Calculated properties

| Crystal | System | Theory | Height h of Mg above the top atoms of the bare surface [Å] | off-site displacement of Mg [Å] | Mg–Ni nearest-neighbour distance [Å] | Mg–Si nearest-neighbour distance [Å] | q_Bader(Mg) [e] | Maximal displacement magnitude among host atoms [Å] |
|---|---|---|---|---|---|---|---|---|
| Mg in place of one Si atom in the top plane of the Ni/Si-terminated NiSi(010) surface | axes b < a < c | rev-vdW-DF2 | 0.42 | 0.57 | 2.58 | 2.90 | 1.35 | 0.14 |